Simulation summary

At the GGA-PBEsol level, a neutral vacancy on the nitrogen sublattice (next to 2 In and 4 Lu) in In1 Lu3 N4 [C2/m] (32-atom cell) shows an average outward movement of the atoms coordinating the defect site of 0.051 angstrom and a max. displacement of host atoms of 0.119 angstrom.
At the r2SCAN meta-GGA level, the neutral thallium self-interstitial in F12 Ge1 Sn1 Tl4 [P-3m1] (36-atom cell, from the pure elements) shows a defect formation energy of 2.3 eV.
According to GGA-PBE, an oxygen dopant on a nitrogen site in willemite-II Si3N4 (1 in 16) (remark: doubtful: it includes the strain energy of another functional's geometry) has a substitution energy of 0.8 eV.
According to PET-OMAD-S (machine-learned potential), a Ga2 P1 Sb1(11-20) slab [P3m1] (8.3 Å film) has a γ_surf of 0.5 J m-2.
According to r2SCAN+D3(BJ), S3 Se1 Sn2 [Cm] has a cell volume per atom of 24 A^3/atom.
At the SevenNet-l3i5 (machine-learned potential) level, Co1 Ge1 Ir1 Si1 [P21] shows a bulk modulus K of 164 GPa.
At the EAM (force field) level, Cu1 Ni5 [Cm] shows a Voigt–Reuss–Hill shear modulus of 72.40 GPa, a polycrystalline Young's modulus (Hill) of 187.5 GPa, an ω_max(Γ) of the simulation cell of 301.1 cm⁻¹, an isotropic Poisson ratio (VRH) of 0.295, a vL (polycrystal) of 5.301 km s⁻¹ and a transverse sound velocity vt of the polycrystalline aggregate of 2.860 km s⁻¹.
According to PBE+D3(BJ), a neutral titanium-on-hafnium antisite defect in Hf1 S2 Se2 Ti1 [P2/m] (24-atom cell) has an average outward movement of the atoms coordinating the defect site of -0.082 angstrom and a max. displacement of host atoms of 0.086 angstrom.
At the HSE06@PBE level, a Mg1 O2 Zn1(11-20) slab [P3m1] (4.9 Å film) shows a calculated band-gap energy of 3.9 eV. When Mg0.5Zn0.5O (alloy) is measured, the band gap is 4.5 eV (film).
At the rVV10 level, Mo3 S4 Te4 V1 [Pm] shows a D(E) averaged from about 0.4 eV below to about 0.4 eV above EF of 0.442 states/eV per atom and an alloy formation enthalpy from the Pm parent compounds VMo3Te8 and VMo3S8 of -16.91 meV per atom.
At the optB88-vdW level, a neutral vacancy on the silicon sublattice (site 3 of 4) in Ge1 Si1 [Pm] (32-atom cell, Ge-rich) (remark: doubtful: it includes the strain energy of another functional's geometry) shows a defect formation energy of 1.8 eV.
At the PET-OMAD-S+D3(BJ) (machine-learned potential) level, a gallium dopant on an aluminum site (site 4 of 5) in Al5 As1 In2 Sb6 [P1] (1 in 10) shows a substitution energy of -0.1 eV.
According to PET-OMAD-S (machine-learned potential), Ge1 Mg7 N6 [Ibam] has a cell volume per atom of 12 A^3/atom.
At the GGA-PBEsol level, Al2 As5 Ga4 N1 [Pm] shows a mean interatomic distance between nitrogen and its 4 nearest neighbouring atoms of 2.070 angstrom and a mean interatomic distance between arsenic and its 4 nearest neighbouring atoms of 2.431 angstrom.
At the GGA-PBE level, O8 Si1 Sn2 Zr1 [Cm] shows a formation energy from the elements of -2.1 eV/atom.
According to SevenNet-l3i5 (machine-learned potential), Al1 Hf3 N2 Sc1 Zr1 [P3m1] has a Voigt–Reuss–Hill shear modulus of 49.12 GPa, a polycrystalline Young's modulus (Hill) of 130.5 GPa, an ω_max(Γ) of the simulation cell of 445.2 cm⁻¹ and an alloy formation enthalpy from the P-6m2 parent compounds ScHf4AlN2 and ScZr4AlN2 of -7.365 meV per atom.
At the r2SCAN+rVV10 level, a Ge1 Ir1(001) slab [Pnma] (9.4 Å film) shows a work function of 4.7 eV.
According to HSE06@PBE, a Ba1 O4 Sr1(100) slab [Pmn21] (7.6 Å film) has an IP of 4.7 eV.
According to GGA-PBE, a Fe4 Ni1(001) slab [I4/mmm] (7.1 Å film) (remark: doubtful) has a D(E) averaged from about 0.2 eV below to about 0.2 eV above EF of 1.288 states/eV per atom.
According to TPSS, a tin dopant on a bismuth site in Bi1 In1 [P4/nmm] (25% Sn) has a D(E) averaged from about 0.4 eV below to about 0.4 eV above EF of 0.457 states/eV per atom.
At the rev-vdW-DF2 level, a two-dimensional structure of Ge1 O3 Ti1 [R-3] (1 layer) shows an avg. NN distance rNN of 1.928 angstrom, an out-of-plane distance between the outermost atoms of 4.112 angstrom and an a of 5.006 angstrom.
According to r2SCAN meta-GGA, Hf1 O8 Ti2 Zr1 [P2] has a calculated largest energy gap near the Fermi level of 3.601 eV and a calculated ε(lowest unoccupied) − ε(highest occupied) of 3.601 eV.
At the HSE06@PBE level, rock-salt BaO [Fm-3m] shows a calculated band-gap energy of 3.5 eV. In the lab, it shows a band gap of 4.2 eV (single crystal).
According to GGA-PBEsol, As1 Cd2 Mg1 P1 [P3m1] has a formation energy from the elements of -0.2 eV/atom.